TiWZrC2 [No. 160] was studied in PET-OMat-S (machine-learned potential), where its lowest optical phonon at the zone centre (negative if imaginary) equals 120.5 cm⁻¹.